Simulation summary

| Crystal | Case | Method | Remark | Result |
|---|---|---|---|---|
| Hacac* → acac* + H* on the Ru(0001) surface | Hacac: acetylacetone (enol), acac: acetylacetonate | r2SCAN+rVV10//rev-vdW-DF2 | the same calculation in rev-vdW-DF2 missed its lab check | activation barrier from the adsorbed reactant 0.67 eV; energy of the transition state relative to the gas-phase reactant -1.50 eV |
| the reaction cyclo[CCH(O)CCHCHCH]* → CCHCHCHCCHO* on Mo(111) | - | RPBE//rev-vdW-DF2 | - | activation barrier from the adsorbed reactant 0.86 eV |